1. forsterite (magnesium orthosilicate): DD-r2SCANH DD-r2SCANH minimum direct gap minus fundamental gap 0.00 eV
2. monoclinic BiAl(AsO3)(BO3) (P2_1): DD-r2SCANH with spin-orbit coupling DD-r2SCANH minimum direct gap minus fundamental gap 0.04 eV
3. hexagonal LuCdAsSe (P6_3mc): DD-r2SCANH with spin-orbit coupling DD-r2SCANH minimum direct gap minus fundamental gap 0.39 eV
4. tetragonal CuGaSiTe4 (I-4): DD-r2SCANH with spin-orbit coupling DD-r2SCANH minimum direct gap minus fundamental gap 0.47 eV
5. orthorhombic LiZn6IO4F12 (Pmmm): DD-r2SCANH with spin-orbit coupling DD-r2SCANH minimum direct gap minus fundamental gap 0.00 eV
6. orthorhombic RuTeSe (Pmn2_1): DD-r2SCANH with spin-orbit coupling DD-r2SCANH minimum direct gap minus fundamental gap 0.39 eV
7. Ag2PbO2 (C2/c): DD-r2SCANH with spin-orbit coupling DD-r2SCANH minimum direct gap minus fundamental gap 0.37 eV
8. triclinic Ba8Bi3AsSe2 (P1): DD-r2SCANH with spin-orbit coupling DD-r2SCANH minimum direct gap minus fundamental gap 0.00 eV
9. RbNb3Mo2O14 (R-3m): DD-r2SCANH with spin-orbit coupling DD-r2SCANH minimum direct gap minus fundamental gap 0.00 eV
10. Ge2Si3 (P41212): DD-r2SCANH with spin-orbit coupling DD-r2SCANH minimum direct gap minus fundamental gap 0.46 eV
11. monoclinic CaAl3SiN5 (P2_1): DD-r2SCANH DD-r2SCANH minimum direct gap minus fundamental gap 0.10 eV
12. orthorhombic Li2ZnGeSe2S2 (Pmn2_1): DD-r2SCANH with spin-orbit coupling DD-r2SCANH minimum direct gap minus fundamental gap 0.00 eV
13. tetragonal CdBeTe2 (I-42d): DD-r2SCANH with spin-orbit coupling DD-r2SCANH minimum direct gap minus fundamental gap 0.03 eV
14. orthorhombic Bi2Se2S (Pnma): DD-r2SCANH with spin-orbit coupling DD-r2SCANH minimum direct gap minus fundamental gap 0.03 eV
15. orthorhombic KLi2P (Pmmn): DD-r2SCANH DD-r2SCANH minimum direct gap minus fundamental gap 0.00 eV
16. SrPbS2 (I41/amd): DD-r2SCANH with spin-orbit coupling DD-r2SCANH minimum direct gap minus fundamental gap 0.00 eV
17. SiCl2 (Pnma): DD-r2SCANH DD-r2SCANH minimum direct gap minus fundamental gap 0.09 eV
18. PNF2 (Cmc21): DD-r2SCANH DD-r2SCANH minimum direct gap minus fundamental gap 0.00 eV
19. tetragonal Li2CdTiTe4 (I-42m): DD-r2SCANH with spin-orbit coupling DD-r2SCANH minimum direct gap minus fundamental gap 0.52 eV
20. cubic Ba2GaSbO6 (Fm-3m): DD-r2SCANH with spin-orbit coupling DD-r2SCANH minimum direct gap minus fundamental gap 0.00 eV
21. orthorhombic TlCd2O2(BO3) (Pbam): DD-r2SCANH with spin-orbit coupling DD-r2SCANH minimum direct gap minus fundamental gap 0.00 eV
22. 1T-zirconium disulfide: DD-r2SCANH with spin-orbit coupling DD-r2SCANH minimum direct gap minus fundamental gap 0.66 eV
23. Zn3Al2Sb2Te3 (C2): DD-r2SCANH with spin-orbit coupling DD-r2SCANH minimum direct gap minus fundamental gap 0.00 eV
24. Ca3LaH9 (Cm): DD-r2SCANH with spin-orbit coupling DD-r2SCANH minimum direct gap minus fundamental gap 0.36 eV
25. cubic LiCuTe (F-43m): DD-r2SCANH with spin-orbit coupling DD-r2SCANH minimum direct gap minus fundamental gap 0.00 eV
26. rhombohedral NaSbSe2 (R-3m): DD-r2SCANH with spin-orbit coupling DD-r2SCANH minimum direct gap minus fundamental gap 0.18 eV
27. cubic Li9Cu7Te8 (F-43m): DD-r2SCANH with spin-orbit coupling DD-r2SCANH minimum direct gap minus fundamental gap 0.00 eV
28. Al3NbO4(PO4)2 (P-1): DD-r2SCANH with spin-orbit coupling DD-r2SCANH minimum direct gap minus fundamental gap 0.00 eV
29. orthorhombic Ba2TaAs3 (Pnma): DD-r2SCANH with spin-orbit coupling DD-r2SCANH minimum direct gap minus fundamental gap 0.25 eV
30. KNaBiS2 (Pc): DD-r2SCANH with spin-orbit coupling DD-r2SCANH minimum direct gap minus fundamental gap 0.03 eV
31. monoclinic Zr5Ti7O24 (Pc): DD-r2SCANH with spin-orbit coupling DD-r2SCANH minimum direct gap minus fundamental gap 0.00 eV
32. tetragonal BeSn2Si2O7 (P-42_1m): DD-r2SCANH with spin-orbit coupling DD-r2SCANH minimum direct gap minus fundamental gap 0.05 eV